Computed values

At the LAK on r2SCAN geometries level, an O atom (bonded to 2 In and 2 Ga at 1.86 to 2.26 Å) in indium gallium oxide (amorphous, 2 In per 1 Ga) (defect-free, melt-quenched sample 8) (remark: such values missed their lab check; a learned potential made the glass) shows a ¹⁷O quadrupolar coupling constant C_Q of -2.34 MHz.
According to transition-state theory on rev-vdW-DF2 with r2SCAN+rVV10's prefactor, a single Na_ad on bare, dimerized Si(100) (buckled, p(2×2)) (remark: the same calculation in r2SCAN+rVV10 missed its lab check on barriers; the search for paths was incomplete; probably depends on the cell's size) has a hopping rate per path in the second easiest direction at 25 °C of 1.5e+09 s⁻¹, a hopping rate per path in the second easiest direction at 100 °C of 5.7e+09 s⁻¹ and a hopping rate per path in the second easiest direction at 250 °C of 2.7e+10 s⁻¹.
According to DFT-r2SCAN, a Ga atom (neighbours O at 1.86, 1.86, 1.89 and 2.19 Å; H at 1.74 Å; nearest metal Zn at 3.03 Å; 1.74 Å from the defect) at an O vacancy holding one H (charge 0; as H on metal; the missing O was bonded to 2 In and 1 Zn; nearest metals In at 2.0 Å, In at 2.0 Å, Zn at 2.2 Å, Ga at 2.9 Å and Ga at 3.0 Å) in amorphous form of InGaZnO4 (remark: not checked against measurements; a learned potential made the glass; it may ionize in a larger cell; this method's Ga and In couplings were 30 to 70% too small in two measured radicals; the isotropic part lacks core polarization; this form is never the stable one in HSE06) has an A_iso(⁶⁹Ga) of 66.2 MHz, a ⁶⁹Ga hyperfine tensor eigenvalue closest to zero of 58.0 MHz, a ⁶⁹Ga hyperfine principal value (intermediate in magnitude) of 58.4 MHz and a ⁶⁹Ga hyperfine tensor eigenvalue of greatest magnitude of 82.3 MHz.
At the RPBE//rev-vdW-DF2 level, Ni(Me-amd)2 adsorbed on Ni/Si-terminated NiSi(010) (axes b < a < c) (Me-amd: N,N'-dimethylacetamidinate) (remark: the same calculation in rev-vdW-DF2 missed its lab check on binding energies; the surface itself rearranges; some starts fell apart, so it may be short-lived; may include a sideways shift of the top layer, which this method favours) shows a harmonic free energy of adsorption at 10 Pa and 200 °C of -1.10 eV, a harmonic free energy of adsorption at 10 Pa and 300 °C of -0.74 eV and a harmonic free energy of adsorption at 10 Pa and 400 °C of -0.38 eV.
According to HSE06 ΔSCF on r2SCAN+rVV10 geometries, a Cl atom (bonded to Hf; one of 2 alike) of intact adsorbed HfCl4 on bare zinc-blende ZnS(110) (adsorbed at an areal density of 0.82/nm²) (remark: not checked against measurements) has a Cl 2p3/2 core-electron binding energy shift (ΔCEBE) relative to Cl bound to Hf in an isolated HfCl4 molecule of -1.97 eV.
At the r2SCAN+rVV10 level, a free-standing (101) film of 6 cation layers cut from tetragonal (P42/nmc) HfO2 (indexed on a 3.6 × 3.6 × 5.2 Å cell, with 2 H2O taken up on each face, doped with 1 Ti for Hf per 45 Å² cell, dopants in the outermost cation layer at the face with the lower vacuum level before doping) (remark: not checked against measurements; includes the doped film's leaving its phase) shows an average effective coordination number of Ti of 4.2, a mean Ti–ligand bond length of 1.885 Å, a mean Ti Bader charge of 2.30 e and a mean per-bond change in bond vector at large distances from the dopants of 0.22 Å.
According to r2SCAN+rVV10, a single adatom of Ti at a step of type A (square microfacet) on Zr(0001) (remark: this method missed its lab check on barriers; functionals disagree on its spin; the slab's magnetism may be an artefact) has an activation energy for adatom hopping along the foot of the step of 0.452 eV, a barrier for adatom descent by rolling over the step edge, from the upper-edge site of 0.778 eV and an energy barrier for an adatom at the upper step edge to descend by exchange with a step-edge atom of 0.466 eV.
According to RPBE//rev-vdW-DF2, the decomposition of AlH(CH3)2* to Al(CH3)2* + H* over Al/Ir-terminated IrAl(110) in the presence of coadsorbed CH3 (7.8 nm⁻²) (cell cross-section 1.02 nm^2) (remark: this method puts whole depositions too far uphill; an adsorbed state may be short-lived) has a reaction energy with each species adsorbed separately of 0.29 eV.
At the DFT-HSE06 level, a Fe–In defect pair (Fe_Ga–In_Ga) in beta-gallium(III) oxide (space group #12) (charge +1, spin 2, on the Ga site with 6 O at a mean 2.00 Å and the Ga site with 6 O at a mean 2.00 Å, about C1 symmetry, nucleus: O with 2 Ga at 1.84 Å and 1 Fe at 1.97 Å, 1.97 Å from the atom with the most spin) (remark: the ground state is unsure) shows a ¹⁷O Fermi contact term of -24.3 MHz, an A_dip(¹⁷O) (A∥ = A_iso + 2A_dip) of -3.07 MHz, an oxygen-17 quadrupole coupling constant (QCC) of 6.01 MHz, an asymmetry parameter η of 0.05, a spin density integrated over the atom's Voronoi cell of 0.141 electrons and a spin-up minus spin-down s occupation in the atom's PAW sphere of 0.012 electrons.
According to r2SCAN+rVV10, a single adatom of Ti at a step of type A (square microfacet) on Os(0001) has a distance to the nearest Os atom at the step's foot of 2.50 Å, a Bader partial charge at the base of the step of 1.33 e and an absolute Hirshfeld spin moment at the foot of the step of 0.00 Bohr magnetons.
At the r2SCAN+rVV10 level, one N2 molecule in amorphous MgAl2O4 network (most favorable site in one cell, center to nearest glass atom 2.28 Å before insertion, shortest contact after insertion 2.10 Å for N–Mg, no thermal motion) (remark: a learned potential made the glass; bonds of the glass change) shows a harmonic vibrational frequency of the guest's highest mode with the glass atoms frozen of 2490 1/cm, a 2nd highest harmonic vibrational wavenumber of the guest in the rigid glass of 320 1/cm, a 3rd highest harmonic frequency of the guest (host atoms fixed) of 260 1/cm, a guest harm. vib. freq. (4th highest, glass fixed) of 240 1/cm, a guest harm. vib. freq. (5th highest, glass fixed) of 140 1/cm and a guest harm. vib. freq. (6th highest, glass fixed) of 130 1/cm.
According to B3LYP-D4/C-PCM, the second transition state in the aqueous cleavage of the Si-O bond of Si(OSiH3)2(CH3)-OSiH3 (a cluster model of a low-k organosilicate) by water (helped by acetic acid) (3 further explicit waters, etchant at 1 mol/L, associative path; at this point: Si-O breaks and 2 H transfers) has an internuclear distance of the scissile Si–O bond to the leaving group of 1.919 Å and a magnitude of the unstable-mode frequency of 588 1/cm.